{"compound": "PdAu2Zn5", "space_group": "I4/mmm", "system": "at a pressure of 8 GPa", "method": "r²SCAN", "ΔV/V0 [%]": -5.100}
{"compound": "NbW3SSe7", "space_group": "P3m1", "system": "at a pressure of 3 GPa", "method": "r²SCAN+D3(BJ)", "ΔV/V0 [%]": -5.162}
{"compound": "ScPt5Sb", "space_group": "P4/mmm", "system": "at a pressure of 1.5 GPa", "method": "r²SCAN", "ΔV/V0 [%]": -0.764}
{"compound": "Ti3Co2Cu2", "space_group": "I4/mmm", "system": "at a pressure of 9 GPa", "method": "PBEsol", "ΔV/V0 [%]": -4.948}
{"compound": "TiMoSi6C8", "space_group": "R3m", "system": "at a pressure of 10 GPa", "method": "r²SCAN", "ΔV/V0 [%]": -4.172}
{"compound": "Hf6CoGa2", "space_group": "P-62m", "system": "at a pressure of 4 GPa", "method": "r²SCAN", "ΔV/V0 [%]": -2.897}
{"compound": "V6TeSe", "space_group": "P3", "system": "at 12 GPa", "method": "r²SCAN", "ΔV/V0 [%]": -5.377}
{"compound": "TiPd2", "space_group": "I4/mmm", "system": "at a pressure of 15 GPa", "method": "r²SCAN", "ΔV/V0 [%]": -6.865}
{"compound": "MgLa2CoC", "space_group": "P4/mmm", "system": "at 6 GPa", "method": "r²SCAN", "ΔV/V0 [%]": -6.832}
{"compound": "C6H12N3OP", "space_group": "R3m", "system": "at a pressure of 8 GPa", "method": "HSE06+D3", "ΔV/V0 [%]": -20.63}
{"compound": "Ga6AlP6As", "space_group": "R3m", "system": "at 4 GPa", "method": "HSE06", "ΔV/V0 [%]": -3.812}
{"compound": "PbTiGeO5", "space_group": "C2/c", "system": "at a pressure of 4 GPa", "method": "r²SCAN", "ΔV/V0 [%]": -3.007}
{"compound": "MnAu9Cu2", "space_group": "P4/mmm", "system": "at a pressure of 5 GPa", "method": "r²SCAN", "ΔV/V0 [%]": -3.016}
{"compound": "TiReS4", "space_group": "P-3m1", "system": "at a pressure of 1 GPa", "method": "rev-vdW-DF2", "ΔV/V0 [%]": -2.168}
{"compound": "ZnCd2Sn3O6", "space_group": "P4mm", "system": "at a pressure of 2 GPa", "method": "rev-vdW-DF2", "ΔV/V0 [%]": -6.545}
{"compound": "C11H15CuCl2N2O2", "space_group": "P1", "system": "at 2 GPa", "method": "r²SCAN+D3(BJ)", "ΔV/V0 [%]": -9.316}
{"compound": "CO2", "space_group": "P42/mnm", "system": "at a pressure of 1.5 GPa", "method": "HSE06+D3", "remark": "doubtful: two programs disagree under rVV10", "ΔV/V0 [%]": -12.35}
{"compound": "Sc3In3SnSe8", "space_group": "R-3m", "system": "at a pressure of 1 GPa", "method": "r²SCAN", "ΔV/V0 [%]": -3.060}
{"compound": "C11H12FIN4O3", "space_group": "P1", "system": "at a pressure of 1 GPa", "method": "r²SCAN+D3(BJ)", "ΔV/V0 [%]": -6.328}
{"compound": "NiCo5Ge3", "space_group": "P63/mcm", "system": "at a pressure of 2 GPa", "method": "PBEsol", "ΔV/V0 [%]": -0.882}
{"compound": "Y2IrPd3", "space_group": "R-3m", "system": "at a pressure of 4 GPa", "method": "r²SCAN", "ΔV/V0 [%]": -2.489}
{"compound": "HfTaGe", "space_group": "P4/nmm", "system": "at 5 GPa", "method": "r²SCAN", "ΔV/V0 [%]": -2.712}
{"compound": "CrPd3", "space_group": "I4/mmm", "system": "at a pressure of 5 GPa", "method": "r²SCAN", "ΔV/V0 [%]": -2.792}
{"compound": "CuN3", "space_group": "I41/amd", "system": "at a pressure of 2 GPa", "method": "r²SCAN+rVV10", "ΔV/V0 [%]": -5.203}
{"compound": "GaAl4N2As3", "space_group": "I-4m2", "system": "at 6 GPa", "method": "r²SCAN", "ΔV/V0 [%]": -5.091}
{"compound": "W2MoSe6", "space_group": "P-6m2", "system": "at a pressure of 2 GPa", "method": "r²SCAN+D3(BJ)", "ΔV/V0 [%]": -4.014}
{"compound": "Xe", "space_group": "P63/mmc", "system": "at a pressure of 2 GPa", "method": "HSE06+D3", "ΔV/V0 [%]": -32.06}
{"compound": "CaAuBi", "space_group": "P63/mmc", "system": "at 8 GPa", "method": "r²SCAN", "ΔV/V0 [%]": -13.20}
{"compound": "BiPOS2", "space_group": "P4/nmm", "system": "at a pressure of 2 GPa", "method": "r²SCAN+D3(BJ)", "ΔV/V0 [%]": -2.816}
{"compound": "Ga5Al3TeSe7", "space_group": "P3m1", "system": "at a pressure of 3 GPa", "method": "HSE06+D3", "ΔV/V0 [%]": -9.310}
{"compound": "Ga2In5As2Sb5", "space_group": "R3m", "system": "at a pressure of 1 GPa", "method": "r²SCAN", "ΔV/V0 [%]": -1.928}
{"compound": "CoRhCl6", "space_group": "R-3", "system": "at a pressure of 3 GPa", "method": "r²SCAN", "ΔV/V0 [%]": -5.549}